RPBE on rescaled r2SCAN geometries predicts that a free-standing 1.86 nm thick (111) film of Cu (space group Fm-3m) (9 atomic layers, with 9 O atoms/nm² adsorbed in an ordered layer on the top face) (remark: functionals differ widely on its moments) has a density of states at the Fermi level (per atom of the conductor) of 0.414 states/(eV atom).

RPBE on rescaled r2SCAN geometries predicts that a freestanding [10-10]-oriented nanowire, 1.16 nm in diameter, of hexagonal osmium (space group P6<sub>3</sub>/mmc) (36 atoms in one repeat length) (remark: functionals differ widely on its moments) has a density of states at the Fermi level of 1.25 states/(eV atom).